DFT results

At the r2SCAN+rVV10 level, the (10-11) surface of SrAs (P-62m) (ending in half a plane of Sr over As, from the bulk band edges) shows an ionisation energy of 2.79 eV.
At the r²SCAN level, the (001) surface of Sr2AgIrO6 (P-1) (ending in Sr2O2 over O and AgIrO2, from the bulk band edges) shows an ionisation energy of 3.50 eV.
At the HSE level, the magnesium silicon diphosphide(100) surface (Pna21) (P-terminated, with Mg beneath, from the bulk band edges) shows an ionisation energy of 5.99 eV.
According to r²SCAN, the (103) surface of β-CdP2 (P43212) (ending in P over Cd, from the bulk band edges) has an ionisation energy of 5.37 eV.
At the HSE level, the Li8TaNb7O24(10-10) surface (R3) (terminated by 4 O, with Li4TaNb3O4 beneath, from the bulk band edges) shows an ionisation energy of 9.08 eV.
According to HSE, the Sn2MoO6(101) surface (P42/mnm) (O-terminated, with Sn, O, O and Mo beneath, from the bulk band edges) has an ionisation energy of 5.16 eV.
At the r2SCAN+rVV10 level, the rock-salt lead(II) telluride(111) surface (terminated by a half layer of Te, with Pb beneath, from the bulk band edges) shows an ionisation energy of 5.20 eV. Experiment gives PbTe (Fm-3m) an ionisation energy of 5 eV (sum of gap and electron affinity).
At the HSE level, the (001) surface of Na(CH4ON2)Cl·H2O (C2) (ending in H over O, from the bulk band edges) shows an ionisation energy of 6.88 eV.
According to r2SCAN+U, the (100) surface of KCrV2O7 (P2/c) (ending in half a plane of K over O, from the bulk band edges) has an ionisation energy of 4.42 eV.
At the r2SCAN+rVV10 level, the ordered SiTe0.5Se1.5(20-1) surface (Cm) (Se-terminated, with Te beneath, from the bulk band edges) shows an ionisation energy of 5.57 eV.
According to r2SCAN+rVV10, the ordered In0.2Al0.8Sb(010) surface (Imm2) (AlSb-terminated, with AlSb, AlSb and InSb beneath, from the bulk band edges) has an ionisation energy of 4.94 eV.
At the HSE level, the C12H8CoN2O6(001) surface (C2/c) (terminated by 3 O, with C beneath, from the bulk band edges) shows an ionisation energy of 7.88 eV.
According to r²SCAN, the zinc(II) oxalate(010) surface (P21/c) (terminated by 2 O, with C beneath, from the bulk band edges) has an ionisation energy of 8.04 eV.
At the HSE level, the ordered Hf0.5Zr0.5O2(001) surface (P21) (O-terminated, with O and Hf beneath, from the bulk band edges) shows an ionisation energy of 8.70 eV.
At the HSE level, the (001) surface of K3BS3 (P21/c) (ending in K over KS, from the bulk band edges) shows an ionisation energy of 4.48 eV.
At the r2SCAN+U level, the nickel(II) molybdate(011) surface (Cmcm) (terminated by 3 O, with O beneath, from the bulk band edges) shows an ionisation energy of 8.16 eV.
According to HSE, the Y7ScO12(001) surface (C2/c) (Y-terminated, with Y2O6 beneath, from the bulk band edges) has an ionisation energy of 5.63 eV.
According to HSE, the (001) surface of Ba2Ag2NiO2Se2 (I4/mmm) (ending in half a plane of Ag over Se, from the bulk band edges) has an ionisation energy of 5.60 eV.
At the HSE level, the TaNiGa(110) surface (F-43m) (TaNiGa-terminated, with TaNiGa beneath, from the bulk band edges) shows an ionisation energy of 4.76 eV.
According to r2SCAN+rVV10, the In2TeS4(100) surface (I4/m) (terminated by 2 S, with In2Te beneath, from the bulk band edges) has an ionisation energy of 6.45 eV.
According to r2SCAN+rVV10, the Ag2InGaTe2Se2(20-1) surface (C2) (AgInTe2-terminated, with AgGaSe2 beneath, from the bulk band edges) has an ionisation energy of 5.41 eV.
At the r2SCAN+U level, the Sr3CoRuO6(100) surface (C2/c) (O-terminated, with SrCo beneath, from the bulk band edges) shows an ionisation energy of 3.84 eV.
According to r2SCAN+rVV10, the selenium monosulfide(001) surface (P1) (terminated by a half layer of Se, with S, S, Se and S beneath, from the bulk band edges) has an ionisation energy of 5.32 eV.
According to HSE, the Ba2SrBN3(100) surface (P4/mmm) (terminated by a half layer of Ba2N, with SrBN2 beneath, from the bulk band edges) (remark: The ionisation energy lies outside the usual range, so it may be wrong) has an ionisation energy of 1.74 eV.
According to r²SCAN, the (010) surface of BaNb2O6 (C2221) (ending in 4 O over 2 O, from the bulk band edges) has an ionisation energy of 6.26 eV.
At the r²SCAN level, the (110) surface of CaZrGeO5 (P-1) (ending in 2 O over O, from the bulk band edges) shows an ionisation energy of 7.34 eV.
According to r²SCAN, the Mg3PdO2(BO3)2(11-1) surface (C2/m) (O-terminated, with 2 O beneath, from the bulk band edges) has an ionisation energy of 6.85 eV.
At the HSE level, the ordered Ge0.75Si0.25(101) surface (P-4m2) (GeSi-terminated, with 2 Ge beneath, from the bulk band edges) shows an ionisation energy of 5.07 eV.
According to HSE, the ordered Ga1.5Al0.5O3(01-12) surface (R-3) (terminated by 2 O, with GaAl, 2 O and 2 Ga beneath, from the bulk band edges) has an ionisation energy of 9.15 eV.
At the r2SCAN+U level, the BaMnP2O7(011) surface (P21/c) (Ba-terminated, with O, Mn and O beneath, from the bulk band edges) shows an ionisation energy of 5.02 eV.
At the r²SCAN level, the (010) surface of Ca2VN3 (C2/c) (ending in 2 Ca over 2 N, from the bulk band edges) shows an ionisation energy of 2.79 eV.
According to r2SCAN+U, the CaFe4O6(001) surface (Cmcm) (CaO-terminated, with O beneath, from the bulk band edges) has an ionisation energy of 2.94 eV.